Crystal; Symmetry; Method; Result
FeB₁₂H₁₂; P1̄, no. 2; r2SCAN+rVV10; "electron effective mass at 5° from the b axis 19 m0; electron effective mass along an axis tilted 4 degrees from [101̄] 37 m0"
BaSrHfS₄; I4mm, no. 107; r2SCAN+rVV10; m_e* in the ab plane 0.19 m0
TmHfF₇; P2₁, no. 4; r2SCAN; "effective electron mass in the b direction 1.6 m0; effective electron mass in the a direction 1.8 m0; effective electron mass along c* 29 m0"
TlTi2(PO4)3; R-3c; r2SCAN; "m_e* in the ab plane 12 m0; electron m* (∥ c) 8.4 m0"
dihydropentaborane; P2₁/c, no. 14; r2SCAN+rVV10; "effective mass of electrons at an angle of 6° to the normal of the (100) plane 1.7 m0; effective electron mass in the b direction 6.4 m0; conduction-band effective mass at 6° from the c axis 7.5 m0"
CoFe2(PO4)3; R-3c; r2SCAN+U; "m_e* in the ab plane 24 m0; electron m* (∥ c) 9.3 m0"
Na₃Ce₂ScS₆; C2/m, no. 12; r2SCAN; "electron effective mass along an axis tilted 4 degrees from [101] 0.96 m0; effective electron mass in the b direction 1.0 m0; electron effective mass along an axis tilted 4 degrees from [101̄] 1.3 m0"
Tl₃PaS₄; Cmmm, no. 65; r2SCAN+rVV10; "effective electron mass in the a direction 1.3 m0; electron m* (∥ c) 3.5 m0; effective electron mass in the b direction 4.4 m0"
PbSnI₄; C2/m, no. 12; r2SCAN+rVV10; "effective electron mass in the b direction 0.26 m0; electron m* (∥ c) 0.28 m0; m_e* (⊥ bc) 1.4 m0"
GeSiCl; P-3m1; r2SCAN+rVV10; "m_e* in the ab plane 0.22 m0; electron m* (∥ c) 32 m0"
Ca₂MgMnSe₄; P2/m, no. 10; r2SCAN; "effective electron mass in the b direction 0.42 m0; electron effective mass along an axis tilted 14 degrees from [101] 1.0 m0; electron effective mass along an axis tilted 14 degrees from [101̄] 2.6 m0"
Ba₂YNpS₆; P2₁/c, no. 14; r2SCAN+rVV10; "electron mass 5° off the ab-plane normal 1.1 m0; effective mass m_n* for electrons 5° away from the a axis 12 m0"
zinc ultraphosphate; P2₁/c, no. 14; r2SCAN; "effective electron mass in the b direction 0.49 m0; electron mass 6° off the ab-plane normal 0.50 m0; effective mass m_n* for electrons 6° away from the a axis 0.59 m0"
nickelous oxalate; P2₁/c, no. 14; r2SCAN+U; "conduction-band effective mass at 12° from the c axis 2.0 m0; effective electron mass in the b direction 3.2 m0; effective mass of electrons at an angle of 12° to the normal of the (100) plane 7.7 m0"
Rb3K3HgBr8; R-3m; r2SCAN+rVV10; "m_e* in the ab plane 0.75 m0; electron m* (∥ c) 0.82 m0"
GdPuO₄; I4₁/amd, no. 141; r2SCAN; "m_e* in the ab plane 3.6 m0; electron m* (∥ c) 3.1 m0"